r2SCAN + spin-orbit coupling gives LuAu2In in Fm-3m (r2SCAN structure) a ρ₀λ figure of merit in the constant-mean-free-path approximation of 11.5 ×10⁻¹⁶ Ω m².
ωB97M-V//ωB97X-D3(BJ) gives gaseous YF (name: yttrium monofluoride) an adiabatic ionization energy of 6.66 eV.
HSE06 on r2SCAN geometries predicts that slip by 1/2[1-10] on (111) in SiC in F-43m (in the shuffle set) (remark: not checked against measurements) has an unstable stacking fault energy γ_usf with relaxation only normal to the slip plane of 4226 mJ/m².
rev-vdW-DF2 predicts that the reaction Mo(Cp)* + H* → Mo* + CpH* on Mo/Si-terminated tetragonal MoSi2(110) (remark: this method puts whole depositions too far uphill) has a reaction energy with each species adsorbed separately of 1.33 eV.
PBEsol ΔSCF on r2SCAN+rVV10 geometries predicts that a surface O atom (bonded to 3 Hf, and to Hf of the adsorbate; 1.3 Å below the adsorbate-free surface's top heavy atom) beside the adsorbed product of the step O-H* + Hf(OMe)4 → O-Hf(OMe)3* + MeOH on hydroxylated monoclinic HfO2 (-111) facet with 2.3 terminal OH and 2.3 μ-OH groups per nm² (surface coverage 0.76 nm⁻²) (remark: its lab check passed, but had no case like this; the product may have lower forms) has a BE(O 1s) relative to E_vac of the surface prior to adsorption (single-line experimental calibration) of 535.44 eV and an O 1s binding energy shift relative to the substrate peak of 0.09 eV.
rev-vdW-DF2 gives the reaction Si3H8* + Cl* → SiH3SiH2SiH2* + HCl* on Si-terminated PtSi(011) (axes b < a < c) (remark: this method missed its lab check) an energy barrier measured from the isolated adsorbed reactants of 1.31 eV.
B3LYP-D4/C-PCM with 12 explicit outer waters gives aqueous [Ni(H3SiO4)(H2O)5]⁺ (octahedral, triplet, ligand bound by 1 O, protonated at O ×3; ligand, in any protonation state: silicate) a mean Ni–O_ligand bond distance of 2.066 Å, a mean nickel–oxygen distance for inner-sphere water ligands of 2.117 Å, a no. of H-bonds donated to outer H₂O of 11 and a number of H-bonds accepted by the solute from the outer waters of 5.
RPBE-D3//r2SCAN+rVV10 gives SiH2Cl2 on amorphous Al2O3 with 7.2 OH/nm² (intact molecule, surface coverage 0.90 nm^-2) (remark: not checked against measurements; one small patch, and a learned potential made the glass; the surface is metastable, as it has a lower form; a bond of the surface opens) a binding energy to the surface (negative if bound) of -0.93 eV.
scalar-relativistic r2SCAN predicts that a neutral P atom interacting with a neutral Mn atom in vacuum (lowest-lying state found, central collision (b = 0), energy in the centre-of-mass frame) (remark: not checked against measurements) has a closest-approach distance at 1000 eV of 0.4571 Å and a closest-approach distance at 3000 eV of 0.3015 Å.
rev-vdW-DF2 on r2SCAN+rVV10 geometries predicts that the reaction Si-CH3 + H2O → Si-OH + CH4 of one molecule with one Si-CH3 bond in hydrogenated amorphous silicon carbonitride (SiCN:H) with 39% H (modelled as Si36N22C28H54) (at one 1.87 Å bond picked as typical, with the attacked Si bonded to 1 H and 3 C, and the leaving C to 3 H and 1 Si at angles of 105°, 113° and 114° to the bond) (remark: the same calculation in r2SCAN+rVV10 missed its lab check on reaction energies; the glass is a bond-switching model) has an energy of reaction (referenced to the free gas and pristine glass, with the byproduct desorbed to the gas phase, negative when favorable) of -1.16 eV.
harmonic transition-state theory on rev-vdW-DF2 predicts that CH2CHCHCCH2* dissociation to CH2CCHCCH2* + H* at the (111) surface of molybdenum (remark: this method missed its lab check on barriers) has a log10 k_fwd (s⁻¹) at 200 °C of 9.5, a log10 k_fwd (s⁻¹) at 300 °C of 10.2, a log10 k_fwd (s⁻¹) at 400 °C of 10.6, a log10 of the backward rate constant in site⁻¹ s⁻¹ at 300 °C and unit coverages of 7.1 and a reactive sticking coefficient at 300 °C (log10) of 0.0.
r2SCAN+rVV10 predicts that the perovskite phase of CaTiO3 ((111) film at 0% biaxial strain, space group Pnma, pseudocubic axes a ≤ b ≤ c) (remark: this method missed its lab check; functionals disagree on whether it's polar; its symmetry isn't settled; r2SCAN+rVV10 missed a lab check of how strain shifts anatase's soft mode) has a soft-mode frequency ωs in the a direction of 78 cm-1, a frequency of the soft mode polarized along b of 18 cm-1, a soft-mode frequency ωs in the c direction of 18 cm-1, a fraction of the a-axis ionic permittivity due to the soft mode of 0.44, a fractional soft-mode contribution to ε_ion along b of 0.89 and a soft-mode fraction of the ionic dielectric constant along c of 0.89.